Computed values

r2SCAN gives tetragonal CuFr2Cl5 [P4/mmm] ((001) in-plane biaxial strain of +1.5%) a volume of 35.1 Å³/atom.

PET-OMat-S+D3(BJ) (machine-learned potential) gives RbLiSe [P4/nmm] (+2.4% uniaxial strain along [100]) a lowest optical phonon at the zone centre (negative if imaginary) of 69.98 cm⁻¹.

r2SCAN gives hexagonal GaSe [P63/mmc] a density of states within about 0.2 eV of the Fermi level of 0.347 states/eV per atom, a mean Fermi velocity of 7.293 10⁵ m/s and an energy relative to the I4/mmm structure of 94.54 meV/atom.

r2SCAN predicts that orthorhombic Mn2SeTe [Pmmn] (remark: not the ground state) has a density of states within about 0.2 eV of the Fermi level of 0.142 states/eV per atom, a spin polarisation near the Fermi level of 37.93 % and a largest spin moment on one atom of 4.508 μB.

PBEsol predicts that tetragonal SrS3 [P-421m] has a hole mass (harmonic mean over directions) of 1.030 m_e, a shear modulus (Hill average) of 29.56 GPa, a Young's modulus (Hill average) of 73.00 GPa, an elastic constant C11 of 79.35 GPa and an elastic constant C12 of 44.49 GPa.

HSE06 gives cubic H8As2ClF [F-43m] a calculated smallest direct gap of 6.193 eV.

PBEsol gives A15 V3Si [Pm-3n] (uniaxial strain ε = +1% along [110]) a density of states within about 0.2 eV of the Fermi level of 1.502 states/eV per atom, an energy relative to the unstrained cell of 0.492 meV/atom and a uniaxial stress, positive in tension of 1.771 GPa.

r2SCAN gives hexagonal TaB2 ((10-10) in-plane biaxial strain of +3%) a reflectance at 589 nm of 71.44 %, a refractive index at 589 nm of 1.974, an extinction coefficient at 589 nm of 4.336, a refractive index at 193 nm of 2.207 and an extinction coefficient at 193 nm of 2.010.

LDA gives orthorhombic AlKSeTe [P2221] an electron effective mass of 0.23 m_e.

rVV10 gives triclinic C20H20F6O4PS12 [P-1] (under 0.5 GPa) (remark: without LO-TO splitting) a highest zone-center phonon of 3091 cm-1.

HSE06 predicts that tetragonal Ni3CoV2 [P4/mmm] (remark: doubtful: the cell isn't fully relaxed) has a magnetic moment of 0.43 μB/atom.

LDA predicts that Sc4GeSe3 [Cmmm] (remark: doubtful: it includes the strain energy of another functional's geometry) has a formation energy of -1.59 eV/atom.

HSE06 predicts that orthorhombic Ca3BaS4 [Cmmm] (at the lattice parameters of SrCa3S4) has a mean distance to the nearest neighbour of 2.842 Å and a mean distance from the Ba site to its 6 nearest neighbours of 3.006 Å.

rVV10 predicts that triclinic C6H9N5Pd [P-1] (under 8 GPa) (remark: doubtful) has a hole mass (harmonic mean over directions) of 2.014 m_e.

PBEsol predicts that VGe [P213] has a formation energy of -0.34 eV/atom.

AM05 predicts that cubic Al4CuZnO8 [F-43m] (under 8 GPa) has a density of states within about 0.4 eV of the Fermi level of 0.256 states/eV per atom, a spin polarisation near the Fermi level of -63.94 % and a largest spin moment on one atom of 0.601 μB.

HSE06 gives SnSeTe [I212121] a formation energy of -0.26 eV/atom.

PBEsol predicts that rhombohedral Al2Ga3InN6 [R3] ((11-20) in-plane biaxial strain of -1%) has an electron effective mass of 0.20 m_e.

B3PW91 gives alpha-Y2Si2O7 [P-1] (-1% uniaxial strain along [001]) a calculated smallest direct gap of 6.987 eV.

LAK predicts that A15 AuZr3 has a formation energy of -0.29 eV/atom.

PBEsol gives tetragonal Ga5Mn2Sc [I4/mmm] (↑↓↑↓ spin stacking of (100) planes) a density of 7.022 g/cm³ and a mean distance to the nearest neighbour of 2.593 Å.

PET-OMat-S (machine-learned potential) predicts that tetragonal Ga4Cu4Pd4Ti2ZrHf [I-42m] has a bulk modulus of 141 GPa.

SevenNet-l3i5 (machine-learned potential) predicts that cubic NiIrTi6 [Pm-3] (remark: without LO-TO splitting) has a highest zone-center phonon of 294 cm-1.

SCAN+rVV10 gives monoclinic SnLi2GeSe4 [Cm] (at the lattice parameters of Li2SnGeS4) an electron effective mass of 0.27 m_e.